DFT results

Formula & Space group & System & Theory & Remark & Result \\
\hline
tetragonal Cd$_{2}$GeSiP$_{4}$ & I$\bar{4}$ & on the lattice of Pb2GeSiP4 & SCAN+rVV10 & - & DOS near E$_{F}$ (about ±0.2 eV) 0.076 states/eV per atom \\
orthorhombic Ni$_{4}$Pt$_{3}$Co & Imm2 & - & LDA (VWN) & - & DOS near E$_{F}$ (about ±0.2 eV) 1.418 states/eV per atom; DOS spin polarization near E$_{F}$ -52.71 %; highest spin magnetic moment among all atomic sites 1.826 Bohr magnetons \\
cubic Cr$_{2}$Ti & Fd$\bar{3}$m & +2.4% uniaxial strain along [111], other dimensions held & PBEsol & doubtful: the k-mesh, or the interpolation on it, may be too coarse & DOS near E$_{F}$ (about ±0.2 eV) 0.558 states/eV per atom \\
NbV5C3 & P31m & - & r2SCAN & - & DOS near E$_{F}$ (about ±0.2 eV) 0.421 states/eV per atom \\
Cd2SnSiAs4 & I-42m & - & PBEsol & - & DOS near E$_{F}$ (about ±0.2 eV) 0.099 states/eV per atom \\
tetragonal Rh$_{4}$ZrY$_{3}$ & P4/mmm & +2% biaxial strain in the (001) plane, other dimensions held & MS-B86bl & doubtful: the k-mesh, or the interpolation on it, may be too coarse & DOS near E$_{F}$ (about ±0.2 eV) 0.572 states/eV per atom \\
Mn2Hf3Si4 & C2/m & - & r2SCAN & - & DOS near E$_{F}$ (about ±0.2 eV) 0.478 states/eV per atom \\
inverse perovskite InLa$_{3}$N & - & +1.5% biaxial strain in the (001) plane & r2SCAN & - & DOS near E$_{F}$ (about ±0.2 eV) 0.442 states/eV per atom; ΔE vs. the undeformed cell 5.182 meV per atom; ⟨σ$_{∥}$⟩ (tension positive) 2.110 GPa \\
monoclinic Al$_{5}$PtCo$_{2}$Cu$_{2}$ & C2/m & - & r2SCAN & - & DOS near E$_{F}$ (about ±0.2 eV) 0.341 states/eV per atom \\
tetragonal CrNb$_{7}$ & I4/mmm & - & r2SCAN & - & DOS near E$_{F}$ (about ±0.2 eV) 1.299 states/eV per atom \\
monoclinic HfSn$_{2}$S$_{4}$Se$_{2}$ & C2/m & on the lattice of Sn2PtS4Se2 & LDA & - & DOS near E$_{F}$ (about ±0.2 eV) 0.097 states/eV per atom \\
rhombohedral NiTi$_{3}$Te$_{6}$ & R$\bar{3}$ & - & PBEsol+SOC & - & DOS near E$_{F}$ (about ±0.2 eV) 0.642 states/eV per atom \\
rhombohedral NiV$_{2}$TiSi$_{2}$ & R$\bar{3}$m & - & PBEsol & doubtful: the average over energy may be far from the value at the Fermi level itself, and can even change the other way & DOS near E$_{F}$ (about ±0.2 eV) 1.084 states/eV per atom \\
orthorhombic NiCo$_{5}$ & Cmmm & +1.6% uniaxial strain along [100] & r2SCAN+rVV10 & - & DOS near E$_{F}$ (about ±0.2 eV) 0.872 states/eV per atom; DOS spin polarization near E$_{F}$ -70.15 %; highest spin magnetic moment among all atomic sites 1.956 Bohr magnetons; ΔE vs. the undeformed cell 0.961 meV per atom; uniaxial stress (+ tensile, − compressive) 2.043 GPa \\
δ-TaN & Fm-3m & - & AM05+SOC & - & DOS near E$_{F}$ (about ±0.2 eV) 0.402 states/eV per atom; avg. Fermi velocity v$_{F}$ 9.453 10⁵ m/s \\
cubic As (arsenic) & Pm$\bar{3}$m & - & WC & - & DOS near E$_{F}$ (about ±0.2 eV) 0.426 states/eV per atom; avg. Fermi velocity v$_{F}$ 16.32 10⁵ m/s \\
UCuGe & P-6m2 & - & PBEsol+SOC & - & DOS near E$_{F}$ (about ±0.2 eV) 2.431 states/eV per atom; highest spin magnetic moment among all atomic sites 1.767 Bohr magnetons; maximum absolute m$_{orb}$ over all atomic sites 2.178 Bohr magnetons \\
trigonal Zr$_{2}$MoSe$_{3}$Te$_{3}$ & P3m1 & - & rev-vdW-DF2 & - & DOS near E$_{F}$ (about ±0.2 eV) 0.324 states/eV per atom \\
hexagonal Ni$_{7}$Pd & P$\bar{6}$m2 & - & PBEsol & - & DOS near E$_{F}$ (about ±0.2 eV) 1.973 states/eV per atom; DOS spin polarization near E$_{F}$ -82.28 %; highest spin magnetic moment among all atomic sites 0.690 Bohr magnetons \\
KrF2 & Fm-3m & at 4 GPa & PBEsol+D3(BJ) & doubtful: a missing or small moment may come from starting with too little spin, or none & DOS near E$_{F}$ (about ±0.2 eV) 2.657 states/eV per atom; avg. Fermi velocity v$_{F}$ 1.132 10⁵ m/s; enthalpy difference with respect to the I4/mmm structure 720.4 meV per atom \\
orthorhombic Ag$_{3}$PdLa$_{4}$ & Pmm2 & +1.5% biaxial strain in the (001) plane & LDA (VWN) & - & DOS near E$_{F}$ (about ±0.2 eV) 1.008 states/eV per atom \\
trigonal TiMo$_{2}$S$_{6}$ & P$\bar{3}$1m & - & r2SCAN+rVV10 & - & DOS near E$_{F}$ (about ±0.2 eV) 0.472 states/eV per atom \\
ScNi4Co & F-43m & - & PBEsol+SOC & - & DOS near E$_{F}$ (about ±0.2 eV) 1.588 states/eV per atom; highest spin magnetic moment among all atomic sites 1.721 Bohr magnetons; maximum absolute m$_{orb}$ over all atomic sites 0.159 Bohr magnetons \\
tetragonal Nb$_{3}$Se$_{2}$ & I4/mmm & +3% biaxial strain in the (001) plane & SOGGA & - & DOS near E$_{F}$ (about ±0.2 eV) 0.516 states/eV per atom \\